r2SCAN with HSE06 band edges predicts that ilmenite-type magnesium metastannate (space group R3̄, #148) has a Fermi-level limit for hole doping measured upward from the top of the valence band of 2.02 eV and a depth of the n-type pinning level below EC of 0.06 eV.
r2SCAN+rVV10 with HSE06 band edges gives MgCd₂ZnTe₄ (space group I4̄, #82) a Fermi-level limit for hole doping measured upward from the top of the valence band of -0.06 eV and a depth of the n-type pinning level below EC of 0.08 eV.
r2SCAN with HSE06 band edges gives As2O5 (space group P41212) (remark: only lower bounds) a Fermi-level limit for hole doping measured upward from the top of the valence band of 1.54 eV and a depth of the n-type pinning level below EC of -1.01 eV.
r2SCAN with HSE06 band edges gives CuAu-I GaAlAs₂ a Fermi-level limit for hole doping measured upward from the top of the valence band of -0.49 eV and a depth of the n-type pinning level below EC of -0.28 eV.
r2SCAN with HSE06 band edges predicts that CsSbF6 (space group R-3) (remark: only lower bounds) has a Fermi-level limit for hole doping measured upward from the top of the valence band of 0.80 eV and a depth of the n-type pinning level below EC of 0.45 eV.
r2SCAN with HSE06 band edges gives α-ZnP2O6 (space group C2/c) (remark: only lower bounds) a Fermi-level limit for hole doping measured upward from the top of the valence band of 1.25 eV and a depth of the n-type pinning level below EC of 1.70 eV.
r2SCAN with HSE06 band edges predicts that Heusler Ru2TiSn (space group Fm-3m) has a Fermi-level limit for hole doping measured upward from the top of the valence band of -1.83 eV and a depth of the n-type pinning level below EC of 0.21 eV.
r2SCAN with HSE06 band edges gives Ca2PtSnO6 (space group P21/c) a Fermi-level limit for hole doping measured upward from the top of the valence band of 0.33 eV and a depth of the n-type pinning level below EC of 0.66 eV.